DFT results

At the r²SCAN+rVV10 level, Rb<sub>3</sub>CaPb<sub>2</sub>Cl<sub>9</sub> (P-3m1, no. 164) shows a calculated direct gap E<sub>g</sub>^dir of 3.78 eV and a calculated band gap including spin-orbit coupling of 2.75 eV.
According to hybrid DFT (HSE06), YbIn<sub>2</sub>Se<sub>4</sub> (Cccm, no. 66) has a calculated direct gap E<sub>g</sub>^dir of 1.44 eV, a calculated band gap including spin-orbit coupling of 0.89 eV and a calculated spin-orbit-corrected direct band-gap energy of 0.89 eV.